Task: estimate the SevenNet-0 (machine-learned potential) result for Pb3TeO4I2 in Amm2, No. 38.
Answer: bulk modulus 32 GPa

Q: What does PET-MAD-S 1.6 (machine-learned potential) give for a (010) slab of Au6Zr2Sc in C2/m, No. 12 (23.0 Å thick)?
A: The surface energy is 1.15 J/m2.

Task: estimate the HSE result for a (100) slab of Ni2TbB2C in I4/mmm, No. 139 (7.0 Å thick).
Answer: theoretical band gap 0.00 eV

Task: estimate the HSE result for neutral V_{Hf} in HfInAgS4 in Imma, No. 74 (56-atom cell, μi = μi(pure element)) (remark: doubtful: it includes the strain energy of another functional's geometry).
Answer: formation energy 11.03 eV

Task: estimate the r²SCAN result for GaIn5As3Sb3 in P3m1, No. 156.
Answer: lattice constant a 4.431 Å and lattice constant c 21.78 Å

Q: What does HSE give for Ir_{Si} in β-cristobalite SiO2 in I-42d, No. 122 (25% Ir-doped)?
A: The theoretical widest gap near the Fermi level is 2.192 eV, the theoretical gap between filled and empty levels is 2.192 eV, the net spin moment of the cell is 1 μB and the largest spin moment on one atom is 0.507 μB.
Experimentally, undoped SiO2 (amorphous, fused silica) has a band gap of 8.9 eV.

Task: estimate the r²SCAN result for Al2S2Te in I4_1md, No. 109.
Answer: bulk modulus 32 GPa

Task: estimate the TM result for neutral V_{K} in AgKF4 in I4/mcm, No. 140 (24-atom cell, μi = μi(pure element)) (remark: doubtful: it includes the strain energy of another functional's geometry).
Answer: formation energy 7.19 eV

Q: What does HSE give for Li4OBr2 in Fmmm, No. 69?
A: The lattice constant a is 3.902 Å, the lattice constant c is 13.79 Å, the density is 3.219 g/cm³, the mean distance to the nearest neighbour is 2.155 Å and the mean distance from Br to its 9 nearest neighbours is 2.826 Å.

Task: estimate the HSE result for a neutral Ni vacancy in Zr4NiSn in P4/mcc (24-atom cell).
Answer: density of states within about 0.4 eV of the Fermi level 0.850 states/eV per atom

Q: What does AM05 give for ZnCuPtTa in F-43m, No. 216 (remark: doubtful: it includes the strain energy of another functional's geometry)?
A: The formation energy is -0.30 eV/atom.

Task: estimate the HSE result for Zn_{Mg} in ordered SrMgSi0.5Ge0.5 in P4mm, No. 99 (1 of 8 replaced).
Answer: density of states within about 0.4 eV of the Fermi level 0.069 states/eV per atom

Task: estimate the r²SCAN result for CrZrV2N4 in Pmmm, No. 47.
Answer: longitudinal speed of sound in a polycrystal 8.472 km/s, transverse speed of sound in a polycrystal 5.107 km/s and elastic Debye temperature 781.2 K

Q: What does GGA-PBEsol give for the (11-20) surface of Co3PdNi2 in P-6m2 (6.3 Å film)?
A: The work function is 4.65 eV.

Q: What does r²SCAN give for a (010) slab of ordered Ga0.6Al0.4P0.8Sb0.2 in Cm, No. 8 (3.9 Å thick)?
A: The ionization energy is 5.76 eV.

Q: What does HSE03 give for a (001) slab of NiV2Si2 in C2/m, No. 12 (22.8 Å thick)?
A: The theoretical band gap is 0.00 eV.

Q: What does DFT-LDA give for neutral B_{i} in Al2B4N5As in R3, No. 146 (48-atom cell, μi = μi(pure element)) (remark: doubtful: it includes the strain energy of another functional's geometry)?
A: The formation energy is 2.19 eV.

Task: estimate the r²SCAN result for TiHf4CN4 in I4/m, No. 87.
Answer: density of states within about 0.4 eV of the Fermi level 0.322 states/eV per atom

Q: What does GGA-PBEsol give for neutral H_{i} in AgPd3Ba2Sb4 in P-4m2, No. 115 (30-atom cell, μi = μi(pure element))?
A: The formation energy is 0.14 eV.

Q: What does DFT-LDA give for I_{Se} (3-fold site) in a sheet of HfSe3 (1 of 48 replaced) (remark: doubtful: it includes the strain energy of another functional's geometry)?
A: The substitution energy is -0.55 eV.

Task: estimate the GGA-PBEsol result for RuMn5Nb6 in Immm, No. 71.
Answer: elastic Debye temperature 437.9 K

Q: What does rMS-RPBEl give for hexagonal ZrO?
A: The density of states within about 0.4 eV of the Fermi level is 0.066 states/eV per atom.

Task: estimate the HSE result for P_{N} (4-fold site) in NaHCN2 in Pbcm, No. 57 (6.25% P-doped).
Answer: theoretical widest gap near the Fermi level 4.280 eV and theoretical gap between filled and empty levels 4.280 eV

Task: estimate the HSE result for Sb_{P} in RhSrPF in P4/nmm, No. 129 (1 of 8 replaced) (remark: doubtful: it includes the strain energy of another functional's geometry).
Answer: substitution energy 0.72 eV